Computed values

formula & space group & case & theory & remark & result \\
\hline
HgPbS$_2$ & Amm2, no. 38 & - & rev-vdW-DF2 & - & theoretical electronic band gap 0.00 eV \\
Ag4S3O3 & P1 & +2% biaxial strain in the (100) plane & DFT-r2SCAN & - & volume 16.8 A^3/atom \\
AlB$_2$N$_3$ & P3m1, no. 156 & at 5 GPa & PBEsol+D3 & - & volume 7.2 A^3/atom \\
Lu$_2$O$_6$TiZn & R$\bar{3}$, no. 148 & - & r2SCAN+D3(BJ)-ATM & doubtful & effective mass of electrons 2.18 mₑ \\
VPt2Ag & P4/mmm & - & DFT-r2SCAN & - & E$_f$ -0.41 eV/atom \\
CuLaSi & P6$_3$/mmc, no. 194 & -1.5% uniaxial strain along [11-20] & DFT-r2SCAN & without LO-TO splitting & ω$_{max}$(Γ) 294 cm^-1 \\
Al$_7$Zn$_2$ & P$\bar{3}$1m, no. 162 & - & DFT-PBEsol & - & bulk modulus B$_0$ 82 GPa \\
CaCuGe & P$\bar{6}$m2, no. 187 & - & DFT-PBEsol & - & direction-averaged Drude plasma frequency 5.055 eV; in-plane Drude plasma frequency 3.898 eV; Drude plasma energy ħω_p along the c axis 6.803 eV; ρ$_{0λ}$ averaged over transport directions 15.57 10⁻¹⁶ Ω m²; ρ$_{0λ}$ within the basal plane 23.91 10⁻¹⁶ Ω m²; ρλ product along [001] 9.167 10⁻¹⁶ Ω m² \\